Calculated properties

[DFT (r2SCAN)] Ta3Mn (space group P4/mmm), (110) surface, 8.8 Å film: mean distance to the nearest neighbour = 2.600 Å, distance between the film's outermost nuclei = 6.555 Å, shortest distance between two atoms = 2.467 Å